Task: estimate the PBEsol result for a neutral In vacancy in SrCaPd4In2 (P-6m2) (32-atom cell).
Answer: density of electronic states g(E) within roughly 0.4 eV on either side of the Fermi level 0.439 states/eV per atom